Computed values

At the r2SCAN level, a (001) film of Ni4ZnO5 (about 7 Å thick ({110} on the underlying cubic axes), with Co for the outermost Ni) shows a maximum site-projected spin moment of 2.593 μ_B.

At the HISS level, CdO (P3m1) shows a calculated largest spacing between adjacent energy levels near the Fermi level of 1.826 eV and a calculated electronic gap between occupied and empty levels of 1.826 eV. In the lab, CdO (Fm-3m) shows an optical gap of 2.1 eV (mostly optical data, may exceed electronic gap).

At the PBEsol level, NbS2 (R3m) shows a DOS within ~0.2 eV of EF of 0.661 states/eV per atom.

According to r2SCAN+D3(BJ)-ATM, an isolated sheet of YPSe4 (P-1) (1-layer) has a cleavage energy Ecl of 0.23 J/m^2.

At the PBEsol+DMFT level, BaSrRhO3 (C2/m) shows a largest screened d-shell local moment in the paramagnetic phase of 0.370 μ_B, a max. instantaneous d moment of 1.249 μ_B and a quasiparticle mass renormalization of 1.666.

According to r2SCAN+D3(BJ)-ATM, the (100) surface of Ga4Al2AsSb5 (C2) (12.8 Å film) has an E_vac − E_VBM of 4.89 eV.

At the r2SCAN level, a H_{i}^× center in Mg2FeGa3 (P63/mmc) (36-atom simulation cell) shows a DOS within ~0.4 eV of EF of 0.348 states/eV per atom, a spin polarization ratio near the Fermi energy of -32.42 %, a net spin magnetisation per cell of 11.01 μ_B and a maximum site-projected spin moment of 2.297 μ_B.

At the r2SCAN level, K2CoF2Br2 (C2/m) shows a maximum site-projected spin moment of 2.669 μ_B.